With GFN1-xTB (tight binding), we obtain for Sn2Si3Ge3 (Pm, monoclinic) (+2% uniaxial strain parallel to [001]) a wavenumber of the lowest-lying optical phonon at the Brillouin zone centre (negative if imaginary) of 34.41 cm-1.
With PBEsol, we obtain for AlAu2Ti (Fm-3m, cubic) (at the lattice parameters of TiAu2In) (remark: doubtful: the average over energy may be far from the value at the Fermi level itself, and can even change the other way) a density of states N(E) averaged over approximately E_F ± 0.2 eV of 0.626 states/eV per atom.
With PET-MAD-S 1.6 (machine-learned potential), we obtain for InTa3B (Pm-3m, cubic) a ΔH_f of -0.17 eV atom⁻¹.
With SevenNet-0 (machine-learned potential), we obtain for In3Al2P2Sb3 (R3m) (+1.5% biaxial strain in the (0001) plane) a wavenumber of the lowest-lying optical phonon at the Brillouin zone centre (negative if imaginary) of 28.38 cm-1.
Calculations on InAlAg2O4 (C2/m, monoclinic) with r2SCAN yield an average volume per atom of 12.8 Å³/atom.
With HSE06+D3(BJ), we obtain for Hf2Se3Te (P3m1, trigonal) a ΔH_f of -1.39 eV atom⁻¹.
With HISS+SOC, we obtain for K2PbSTe (P21/m) a theoretical minimum vertical band gap of 1.771 eV.
With PBEsol, we obtain for TlKRb2Br4 (P2/m, monoclinic) a theoretical bandgap energy of 3.60 eV.
With PBEsol, we obtain for RhMgLiH6 (F-43m, cubic) an average volume per atom of 7.7 Å³/atom.
With r2SCAN, we obtain for HfZn2O4 (Pbam, orthorhombic) an a-axis lattice constant of 5.217 Å, a b-axis length of 9.653 Å, a c-axis lattice parameter of 3.254 Å, a crystallographic density D_x of 7.563 g/cm³ and a mean nearest-neighbour distance of 1.961 Å.
Calculations on Al3CoRu2 (Cmmm, orthorhombic) with HSE06 yield a wavenumber of the lowest-lying optical phonon at the Brillouin zone centre (negative if imaginary) of 141.0 cm-1.
With r2SCAN+D3(BJ), we obtain for ZrO2 (P42/nmc) (+4.5% shear strain between [100] and [001]) an E_strain of 2.349 meV/atom and a shear stress of 1.436 GPa.
With PBEsol, we obtain for Sr2GeO4 (P21/m) (at 4 GPa) (remark: without LO-TO splitting) a highest optical phonon frequency at Γ of 746 cm-1.
With PBEsol, we obtain for Al3AgTi2 (Cmmm, orthorhombic) an incompressibility of 119 GPa.
Calculations on Mg4Sb2O (I4/mmm, tetragonal) (at the lattice parameters of Mg4Bi2O) with HSE06 yield a wavenumber of the lowest-lying optical phonon at the Brillouin zone centre (negative if imaginary) of 88.08 cm-1.
Calculations on Ni2TaP2 (P-3m1, trigonal) with r2SCAN yield an a-axis lattice constant of 3.668 Å, a c-axis lattice parameter of 5.749 Å, a crystallographic density D_x of 8.933 g/cm³ and a mean nearest-neighbour distance of 2.256 Å.